Computed values

Within DFT (PBEsol), the (121) surface of CaNbO3 (space group Pnma) is found to have an electron work function of 2.9 eV.
Within DFT (r2SCAN), a neutral Gd vacancy in BaGd2NiO5 (space group Immm) is found to have a vacancy-induced change in total magnetic moment of 8 μ_B.
Within DFT (r2SCAN), a (131)-oriented Nd$_2$CuSn$_6$ surface (space group Cmmm, no. 65) is found to have an electron work function of 3.9 eV.
NaLuTi$_2$O$_6$ (space group Pmn2$_1$, no. 31) was studied in r2SCAN (on a learned potential's structures, which DFT didn't relax again where its forces were small, with any size correction from that potential's own relaxations), where its migration energy E$_m$ of H_i along the easiest route equals 0.588 eV.